First-principles data

1. BN [F-43m, cubic], F-for-N substitution (F_N), q = +1, spin S = 1/2: r²SCAN (remark: rough, as an atom is too loosely held to be harmonic) k_stretch(F–B) for the 3 nearest B atoms -5.1 eV/Å², bond-stretching force constant k between F and its 4th closest B atom 1.7 eV/Å²